Computed values

r2SCAN meta-GGA predicts that tetragonal MoTi2Ge2 in P4/mbm has an E_f of -0.59 eV/atom.